{"formula": "SiO2", "sg": "P1", "case": "under uniaxial strain of +2% in the [100] direction, other dimensions fixed", "xc": "r2SCAN", "conduction-band effective mass [m₀]": 0.58, "measured": "SiO2 (amorphous): electron mass 0.5 m_e (film, tunnelling effective mass, thermally grown thin oxide, Fowler-Nordheim tunnelling)"}
{"formula": "ordered In0.2Al0.8As0.8Sb0.2", "sg": "I-4m2", "case": "(001) in-plane biaxial strain of +2.4%", "xc": "TASK", "calculated minimum direct band gap [eV]": 1.937}
{"formula": "Hf5Te4", "sg": "I4/m", "case": "(001) plane strained biaxially by +1%, remaining dimensions unchanged", "xc": "BLYP", "calculated bandgap energy [eV]": 0.00}
{"formula": "W", "sg": "Fd-3m", "xc": "LDA", "electronic density of states near the Fermi level (within about 0.2 eV) [states/eV per atom]": 1.359}
{"formula": "NiPdIn2", "sg": "Pmm2", "case": "(001) in-plane biaxial strain of +0.5%", "xc": "HSE06", "electronic density of states near the Fermi level (within about 0.4 eV) [states/eV per atom]": 0.290, "strain energy [meV atom⁻¹]": 0.415, "direction-averaged in-plane stress σ_ip (positive for tension) [GPa]": 0.841}
{"formula": "PdPt6", "sg": "C2/m", "xc": "PET-OMat-S (machine-learned potential)", "formation energy [eV per atom]": -0.02}
{"formula": "Sr3PbCu2O6", "sg": "P-1", "case": "P-1 chemical order, 39% hetero-pairs", "xc": "r2SCAN", "volume [Å3/atom]": 14.6}
{"formula": "Zr3NbMg2C2", "sg": "P-3m1", "case": "P3m1 chemical order, 0% hetero-pairs", "xc": "r2SCAN+SOC", "formation energy [eV per atom]": -0.50}